Zn2(SeO3)Cl2 (space group Pccn) was studied in r²SCAN, where its electronic contribution to the dielectric constant equals 3.16. KNaAl2Te4 (space group No. 97) was studied in r²SCAN, where its electronic contribution to the dielectric constant equals 5.94, its min ω_opt(Γ) equals 18 cm-1, its highest zone-centre phonon wavenumber with the longitudinal-optical (LO) correction equals 343 cm-1 and its in-phase vibration frequency of Na and its periodic replicas equals 72 cm-1. Within r²SCAN, Mg2Os(CN)6 (space group No. 162) is found to have an electronic contribution to the dielectric constant of 3.38. Within r²SCAN, Cs2HfF6 (space group P-3m1) is found to have an electronic contribution to the dielectric constant of 2.23, a wavenumber of the softest optical phonon of 57 cm-1, a highest zone-centre phonon wavenumber with the longitudinal-optical (LO) correction of 581 cm-1, a total width Δω of the hyperbolic spectral ranges of 115 cm-1 and an ω_min of the polar optical modes of 66 cm-1.